DFT results

AlGa3NAs3 (Pm) / DFT-PBEsol (remark: without LO-TO splitting) / highest zone-center phonon: 623 cm⁻¹
hexagonal perovskite BaNiO3, under biaxial strain of +3% in the (0001) plane / PET-OMAD-S (machine-learned potential) / energy relative to the unstrained cell: 14.54 meV/atom / mean in-plane stress, positive in tension: 5.516 GPa